First-principles data

amorphous In-Ga mixed oxide with a molar In-to-Ga ratio of 1:5, O atom (bonded to 2 In and 2 Ga at 1.96 to 2.32 Å), defect-free, quenched sample 1 | DFT-r2SCAN (remark: such values missed their lab check; a learned potential made the glass) | ¹⁷O C_Q 1.29 MHz | asymmetry parameter of the nuclear quadrupole interaction 0.45
amorphous In-Ga-Zn-O (In:Ga:Zn = 1:2:1), O atom (bonded to 1 In, 1 Ga and 1 Zn; 3.68 Å from the defect) at an O vacancy (charge 0; the missing O was bonded to 1 In and 2 Ga; nearest metals In at 1.6 Å, Ga at 1.7 Å, Ga at 2.1 Å, Ga at 3.5 Å and Ga at 3.7 Å) | DFT-r2SCAN (remark: such values missed their lab check; a learned potential made the glass; the sign means little, as η is near 1) | ¹⁷O C_Q -3.97 MHz | asymmetry parameter of the nuclear quadrupole interaction 0.96
a-InGaZnO4 obtained at a quenching rate of 3 K ps⁻¹, O atom (bonded to 1 In, 1 Ga and 1 Zn; to 1 In, 1 Ga and 2 Zn without the defect; 2.96 Å from the defect) at interstitial H (charge -1; as H on metal; nearest metals Zn at 1.7 Å, In at 2.0 Å, Ga at 2.4 Å, Zn at 3.0 Å and Ga at 3.1 Å) | HSE06 on r²SCAN geometries (remark: such values missed their lab check; a learned potential made the glass; usually not the lowest form at this charge) | ¹⁷O C_Q 3.66 MHz
amorphous In-Ga-Zn-O (In:Ga:Zn = 2:2:1), O atom (bonded to 2 In and 2 Ga at 1.82 to 2.26 Å), defect-free, quenched sample 5 | r²SCAN with semicore states (remark: such values missed their lab check; a learned potential made the glass) | ¹⁷O C_Q -2.95 MHz
amorphous In-Ga-Zn-O (In:Ga:Zn = 3:1:2), O atom (bonded to 2 In and 1 Zn; to 3 In and 1 Zn without the defect; 3.35 Å from the defect) at interstitial H (charge -1; as a hydroxyl; nearest metals Zn at 2.3 Å, Zn at 2.5 Å, In at 2.6 Å, In at 2.6 Å and In at 2.9 Å) | LAK on r²SCAN geometries (remark: such values missed their lab check; a learned potential made the glass; it may ionize in a larger cell; metals trap two of the electrons, and in HSE06 such forms are almost never as stable as charge +1) | ¹⁷O C_Q 3.77 MHz
amorphous In-Zn mixed oxide with a molar In-to-Zn ratio of 1:5, O atom (bonded to 4 Zn at 1.91 to 2.17 Å), defect-free, quenched sample 2 | r²SCAN with semicore states (remark: such values missed their lab check; a learned potential made the glass) | ¹⁷O C_Q 2.39 MHz
amorphous In-Zn oxide (In:Zn = 1:1), O atom (bonded to 2 In and 2 Zn at 2.04 to 2.10 Å), defect-free, quenched sample 4 | LAK on r²SCAN geometries (remark: such values missed their lab check; a learned potential made the glass; the sign means little, as η is near 1) | ¹⁷O C_Q 2.80 MHz
amorphous In-Ga-Zn oxide (In:Ga:Zn = 4:2:3), O atom (bonded to 1 Ga and 2 Zn at 1.85 to 1.93 Å), defect-free, quenched sample 2 | HSE06 on r²SCAN geometries (remark: such values missed their lab check; a learned potential made the glass) | ¹⁷O C_Q 6.00 MHz
amorphous In-Ga-Zn-O (In:Ga:Zn = 5:1:6), O atom (bonded to 2 In and 1 Zn; 2.69 Å from the defect) at an O vacancy holding one H (charge -1; as H on metal; the missing O was bonded to 1 In, 1 Ga and 1 Zn; nearest metals Ga at 1.8 Å, Zn at 2.1 Å, In at 2.7 Å, In at 3.0 Å and Zn at 3.0 Å) | HSE06 on r²SCAN geometries (remark: such values missed their lab check; a learned potential made the glass; it may ionize in a larger cell; metals trap two of the electrons, and in HSE06 such forms are almost never as stable as charge +1; includes a lasting rearrangement of the glass) | ¹⁷O C_Q 5.59 MHz
amorphous In-Zn mixed oxide with a molar In-to-Zn ratio of 1:3, O atom (bonded to 4 In; 3.81 Å from the defect) at interstitial H (charge -1; as H on metal; nearest metals Zn at 1.6 Å, Zn at 1.9 Å, In at 2.9 Å, Zn at 3.0 Å and Zn at 3.0 Å) | DFT-r2SCAN (remark: such values missed their lab check; a learned potential made the glass; usually not the lowest form at this charge) | ¹⁷O C_Q -1.85 MHz | asymmetry parameter of the nuclear quadrupole interaction 0.38
amorphous In-Ga-Zn-O (In:Ga:Zn = 2:1:3), O atom (bonded to 2 In, 1 Ga and 1 Zn; 3.38 Å from the defect) at interstitial H (charge -1; as H on metal; nearest metals In at 1.7 Å, Ga at 2.6 Å, Zn at 2.7 Å, Ga at 2.8 Å and Zn at 3.1 Å) | HSE06 on r²SCAN geometries (remark: such values missed their lab check; a learned potential made the glass; usually not the lowest form at this charge; includes a lasting rearrangement of the glass) | ¹⁷O C_Q 1.41 MHz
amorphous In2O3, O atom (bonded to 3 In at 1.97 to 2.12 Å), defect-free, quenched sample 4 | HSE06 on r²SCAN geometries (remark: such values missed their lab check; a learned potential made the glass) | ¹⁷O C_Q 5.57 MHz
amorphous In-Ga-Zn-O (In:Ga:Zn = 1:4:1), O atom (bonded to 1 In and 2 Ga; to 1 In and 3 Ga without the defect; 2.55 Å from the defect) at an O vacancy holding two H (charge 0; as two H on metals; the missing O was bonded to 3 Ga; nearest metals Ga at 1.8 Å, Ga at 2.0 Å, Ga at 2.4 Å, Ga at 2.8 Å and Zn at 3.2 Å) | HSE06 on r²SCAN geometries (remark: such values missed their lab check; a learned potential made the glass) | ¹⁷O C_Q 3.95 MHz
amorphous In-Ga-Zn oxide (In:Ga:Zn = 3:1:1), O atom (bonded to 3 In and 1 Ga; to 2 In and 1 Ga without the defect; 3.31 Å from the defect) at an O vacancy holding two H (charge +2; as one H on metal and a hydroxyl; the missing O was bonded to 3 In and 1 Ga; nearest metals Ga at 1.7 Å, In at 2.3 Å, In at 2.6 Å, In at 2.9 Å and In at 3.3 Å) | LAK on r²SCAN geometries (remark: such values missed their lab check; a learned potential made the glass) | ¹⁷O C_Q 2.85 MHz
amorphous Ga-Zn mixed oxide with a molar Ga-to-Zn ratio of 2:1, O atom (bonded to 2 Ga and 1 Zn; 3.89 Å from the defect) at an O vacancy holding one H (charge -1; as H on metal; the missing O was bonded to 3 Ga; nearest metals Ga at 1.4 Å, Ga at 1.6 Å, Ga at 2.2 Å, Ga at 3.4 Å and Zn at 3.4 Å) | DFT-r2SCAN (remark: such values missed their lab check; a learned potential made the glass; metals trap two of the electrons, and in HSE06 such forms are almost never as stable as charge +1) | ¹⁷O C_Q 6.03 MHz | asymmetry parameter of the nuclear quadrupole interaction 0.22
amorphous In-Ga-Zn-O (In:Ga:Zn = 2:1:2), O atom (bonded to 2 Ga and 1 Zn; 2.57 Å from the defect) at interstitial H (charge -1; as a hydroxyl; nearest metals Zn at 2.5 Å, In at 2.7 Å, Ga at 2.7 Å, Ga at 2.9 Å and Ga at 3.0 Å) | HSE06 on r²SCAN geometries (remark: such values missed their lab check; a learned potential made the glass; it may ionize in a larger cell; metals trap two of the electrons, and in HSE06 such forms are almost never as stable as charge +1; includes a lasting rearrangement of the glass) | ¹⁷O C_Q 4.96 MHz